We ran r2SCAN+rVV10 on Rb2LaYSe4 (P2/m) and found that its electron effective mass along b is 0.57 m0, its electron effective mass along a direction 3° from [100] is 0.58 m0 and its electron effective mass along a direction 3° from the reciprocal axis c* is 0.77 m0.
When the cesium strontium samarium chloride CsSrSmCl6 (No. 163) is calculated with r2SCAN+rVV10, the average electron effective mass is 9.30 m0.
We ran r²SCAN on Y2Sc2Si2O (I4/mmm) (remark: metallic, and in good metals electrons carry most of the heat) and found that its K/G is 1.50, its longitudinal sound velocity vL is 6.76 km/s, its speed of sound (transverse waves) is 4.02 km/s, its average speed of sound is 4.45 km/s, its ΘD is 492 K and its minimal lattice thermal conductivity (k_min) is 1.1 W/mK.
We ran r²SCAN on Sc8C3OS4 (No. 166) and found that its shear modulus of elasticity is 98.2 GPa, its modulus of elasticity in tension is 237 GPa, its Poisson's coefficient ν is 0.20, its ρ_calc is 3.76 g/cm^3, its bulk modulus is 134 GPa and its A^U is 0.04.
We ran r2SCAN+rVV10 on CsLiSrBr4 (P21/m) and found that its ΔE(VB1–VB2) is 0.04 eV.
When intermetallic Sr2Pt4InBi3 (No. 115) is calculated with r2SCAN+rVV10, the mean net atomic charge of Sr from Bader analysis is 1.45 e, the mean net atomic charge of Pt from Bader analysis is -1.10 e, the mean net atomic charge of In from Bader analysis is 0.51 e and the mean net atomic charge of Bi from Bader analysis is 0.32 e.
We ran r²SCAN on the copper chromium titanium selenide Cu2Cr3TiSe8 (No. 166) and found that its EFG Vzz (Cu) is -0.58 ×10²¹ V/m², its ηQ(Cu) is 0.00, its magnitude of CQ(Cu) is 3.06 MHz, its highest ν_NQR(Cu) is 1.53 MHz, its EFG Vzz (Cr) is 1.23 ×10²¹ V/m² and its ηQ(Cr) is 0.15.
When the lithium barium copper fluoride Li4BaCu3F12 (No. 204) is calculated with r2SCAN+U, the mean Li Bader volume is 2.9 Å3, the mean Ba Bader volume is 20.0 Å3, the mean Cu Bader volume is 10.0 Å3 and the mean F Bader volume is 12.6 Å3.
When the lanthanum iridium bromide LaIrBr (No. 164) is calculated with r2SCAN+rVV10, the mean net atomic charge of La from Bader analysis is 1.75 e, the mean net atomic charge of Ir from Bader analysis is -1.02 e and the mean net atomic charge of Br from Bader analysis is -0.72 e.
When the lanthanum scandium manganese germanide LaScMnGe2 (No. 119) is calculated with r²SCAN, the mean net atomic charge of La from Bader analysis is 1.46 e, the mean net atomic charge of Sc from Bader analysis is 1.45 e, the mean net atomic charge of Mn from Bader analysis is 0.18 e and the mean net atomic charge of Ge from Bader analysis is -1.54 e.
We ran r²SCAN on intermetallic YRhAu2 (No. 139) and found that its average interband dielectric loss factor ε″ over the 800–2500 nm band is 25.
When rhodium(III) iodide (RhI3) (No. 12) is calculated with r2SCAN+rVV10, the single-crystal elastic constant C46 is -0.5 GPa.
We ran r²SCAN on the molybdenum gallium boride MoGaB (No. 63) and found that its EFG Vzz (Mo) is 2.41 ×10²¹ V/m², its ηQ(Mo) is 0.52, its magnitude of CQ(Mo) is 1.28 MHz, its highest ν_NQR(Mo) is 0.367 MHz, its EFG Vzz (Ga) is -3.98 ×10²¹ V/m² and its ηQ(Ga) is 0.49.
When C6H10FNO4 (P-1) is calculated with r2SCAN+rVV10, the conduction-band effective mass at 13° to the b direction is 3.4 m0, the electron effective mass along an axis tilted 14 degrees from [10−1] is 9.3 m0 and the electron effective mass along an axis tilted 20 degrees from [101] is 25 m0.
When the indium vanadium selenide InV6Se8 (No. 2) is calculated with r²SCAN, the formation energy relative to the convex hull is 53 meV atom⁻¹, the cohesive energy per atom is 4.33 eV per atom and the ρ_calc is 5.76 g/cm^3.
When intermetallic NbPtAu (No. 63) is calculated with r²SCAN, the density of states at the Fermi level is 0.60 per eV per atom.
We ran r2SCAN+rVV10 on BiAuSeS (R3m) and found that its calculated direct band gap is 1.65 eV and its calculated electronic band gap Eg with SOC included is 0.37 eV.
When Sr2MgNiSn6 (P-3m1) is calculated with r²SCAN, the maximum ρλ over the transport axes is 32.2 ×10⁻¹⁶ Ω m².
We ran r2SCAN+rVV10 on the rubidium potassium lanthanum chloride Rb2KLaCl6 (No. 14) and found that its ΔE(VB1–VB2) is 0.00 eV.
We ran r²SCAN on the barium calcium protactinium oxide BaCaPa2O7 (No. 119) and found that its V/N is 17.6 Å³ per atom.
When Ti2PdAuAl2 (P-6m2) is calculated with r²SCAN, the magnitude of CQ(Pd) is 91.0 MHz and the highest ν_NQR(Pd) is 27.3 MHz.
When intermetallic MgPd5Ga (No. 123) is calculated with r²SCAN, the plasma energy is 4.97 eV, the root-mean-square Fermi velocity is 6.18 ×10⁵ m/s, the product of electrical resistivity ρ and carrier mean free path λ is 13.7 ×10⁻¹⁶ Ω m², the lowest Drude plasma frequency is 4.78 eV, the Drude plasma energy (maximum over directions) is 5.06 eV and the ρ0λ along the best axis is 13.5 ×10⁻¹⁶ Ω m².
We ran r²SCAN on intermetallic LaMg3Ag2 (No. 12) and found that its imaginary part of the dielectric constant due to interband transitions at 3 eV is 7.0 and its imaginary part of the dielectric constant due to interband transitions at 5 eV is 3.2.
We ran r²SCAN on Cu2(AsO4)Cl (No. 11) and found that its single-crystal elastic constant C44 is 31.7 GPa, its single-crystal elastic constant C55 is 31.7 GPa, its single-crystal elastic constant C66 is 26.5 GPa, its single-crystal elastic constant C15 is 12.7 GPa, its single-crystal elastic constant C25 is 6.1 GPa and its single-crystal elastic constant C35 is 16.6 GPa.
When intermetallic ScHfNiPt (No. 216) is calculated with r²SCAN, the Pt 5d PDOS per atom integrated over occupied states is 8.9 and the Pt 5d-band center vs. EF (occupied states) is -4.46 eV.
We ran r2SCAN+rVV10 on C26H42Cl4N4O (P1) and found that its N 2p PDOS per atom integrated over occupied states is 3.3, its N 2p-band center vs. VBM (occupied states) is -6.65 eV, its Cl 3p PDOS per atom integrated over occupied states is 5.7 and its Cl 3p-band center vs. VBM (occupied states) is -0.45 eV.
We ran r²SCAN on Sc8C3O3N (R-3m) and found that its imaginary part of the dielectric constant due to interband transitions at 3 eV is 6.7 and its imaginary part of the dielectric constant due to interband transitions at 5 eV is 6.9.
When the strontium bismuth osmium oxide Sr2BiOsO6 (No. 12) is calculated with r²SCAN, the magnitude of the spin contribution to the osmium magnetic moment in the presence of SOC is 1.31 μB.
We ran r2SCAN+rVV10 on C22H12Cl2 (No. 14) and found that its ΔE(VB1–VB2) is 0.00 eV.
When Cm2PoS2 (No. 164) is calculated with r2SCAN+rVV10, the average electron effective mass is 1.40 m0.
We ran r²SCAN on intermetallic V3W (No. 225) and found that its calculated electronic band gap is 0.00 eV.
When intermetallic Ti2Ta2Mo3 (No. 12) is calculated with r²SCAN, the bulk elastic modulus is 200 GPa.